Calculated properties

When a defect pair of a magnesium-on-silicon substitution and a beryllium-on-silicon substitution (Mg_Si–Be_Si) in 4H-SiC (4H polytype, charge 0, spin 1, on the hexagonal site of Si and the hexagonal site of Si, about C1 symmetry, nucleus: Si with 4 C at 1.84 to 1.90 Å, 1.87 Å from the atom with the most spin) is calculated with PBEsol on HSE06 geometries (remark: may be spin-contaminated), the spin density integrated over the atom's Voronoi cell is 0.013 electrons.
We ran optB88-vdW on rev-vdW-DF2 geometries on an ordered monolayer of the phosphonic acid C6H7O3P (R-PO(OH)2 → RPO3H* + ½ H2, R = phenyl) on bare Re(0001) (3.81 molecules per nm², 2 per cell) (remark: not checked against measurements) and found that its energy of reaction per attached molecule starting from the unfunctionalised substrate and the gas (negative if downhill) is -2.74 eV.
When a lithium-on-boron substitution (Li_B) in c-BN is calculated with DD-RSH-CAM, the nearest-neighbor Li-N distance (charge state -2) is 1.73 angstrom and the distance of the Li atom from the lattice site, charge -2 is 0.00 angstrom.
When the reaction of aqueous HF2⁻ with Si(SiH3)3-Br (a cluster model of Si after halogen etching) that breaks the Si-Br bond (associative attack at 1 molar etchant, with 2 more water molecules included explicitly) is calculated with PBE0-D3(BJ)/SMD//B3LYP-D4 (remark: this method missed its lab check; rough, as its top isn't a saddle), the Gibbs free energy barrier at 25 °C (largest rise from the reactants or any preceding minimum) is 33.7 kJ/mol and the log10 of the Eyring rate constant per bond (s⁻¹) at 25 °C and 1 M etchant is 6.9.
When calcium-doped Hf0.25Zr0.75O2, antipolar orthorhombic phase (Pbca), 3.12% of cation sites doped, 1.56% of oxygen sites vacant as compensation (0 GPa, Zr24Hf7CaO63 quasirandom supercell, single configuration) is calculated with r²SCAN+rVV10 (remark: not checked against measurements), the shortest cell edge in the pseudocubic setting is 5.027 angstrom, the intermediate edge length of the pseudocubic cell is 5.097 angstrom and the long-axis lattice parameter of the pseudocubic cell is 5.256 angstrom.
We ran DFT-HSE06 on a V_O–H complex near the Al2O3/4H-SiC(0001) interface (in a-Al2O3 0.8 Å from interface 1, the Si-face 4H-SiC(0001)/a-Al2O3 interface) (remark: one site in one model; the passivant doesn't stay bonded at the defect; this method missed its lab check) and found that its isotropic HFCC (29Si) of the atom with the largest spin population, charge state +2 is -338.1 MHz.
We ran r²SCAN+rVV10 on one H2O molecule in hydrogenated amorphous SiCN with 21 atomic percent hydrogen (simulated as Si46N32C26H28) (at one cell's bottleneck, in a ring of 8 Si, 4 C and 4 N atoms, centred 1.68 Å from the nearest atom of the undisturbed glass, closest contact H to N 1.52 Å, at the transition state) (remark: the glass is a bond-switching model; for the intact gas, which may also react with the glass) and found that its harmonic vibrational frequency of the guest's 7th highest mode with the glass atoms frozen is 230 1/cm and its harmonic vibrational frequency of the guest's 8th highest mode with the glass atoms frozen is 170 1/cm.
When the band of the Mo-O stretch of O bonded to Mo (one mode per cell) at the reacting site before the step O-MoOCl3* + H2O → O-MoOCl2(OH)* + HCl (earlier: MoOCl4 binds at O-H and loses Cl as HCl) on OH-terminated α-cristobalite SiO2(101) with 4.9 single Si-OH groups per nm² (lateral cell size 1.6 nm²) is calculated with DFT-PBEsol (remark: such values missed their lab check in r2SCAN+rVV10), the harmonic normal-mode frequency is 1038 1/cm.